Calculated properties

compound & symmetry & method & remark & formation energy [eV/atom] \\
\hline
Mn₂FeCoAl₈ & I4/mmm & r2SCAN meta-GGA & doubtful & -0.27 \\
PtMnTe4 & P2/m & r2SCAN meta-GGA & not the ground state; doubtful: it includes the strain energy of another functional's geometry & -0.39 \\